Relaxed structures from a DFT study of the gas-phase ligand exchange CoCl2 + SiH(CH3)3 → CoHCl + SiCl(CH3)3

They can include metastable forms and fragments. Learned potentials proposed many of the starting structures.

The reactants' complex (3 C, 2 Cl, 1 Co, 10 H and 1 Si atoms, quartet), relaxed in ωB97X-D3(BJ):
17
pbc="F F F"
Co 1.019 -1.196 1.909
Cl -0.75 -1.761 3.014
Cl 3.052 -0.48 1.788
C -0.065 1.216 1.005
H -0.562 2.104 0.577
H 0.95 1.52 1.3
H -0.642 0.929 1.898
Si -0.077 -0.085 -0.336
H 0.548 -1.396 0.203
C -1.803 -0.585 -0.8
H -2.341 -0.944 0.091
H -2.353 0.275 -1.215
H -1.801 -1.387 -1.553
C 1.032 0.372 -1.751
H 0.684 1.304 -2.225
H 1.051 -0.416 -2.519
H 2.059 0.531 -1.387
